Computed values

TiSiGe (space group Pm, #6) / WC (remark: doubtful: it includes the strain energy of another functional's geometry) / formation energy referenced to the Cmcm phases of TiSi2 and TiGe2: 24.16 meV atom⁻¹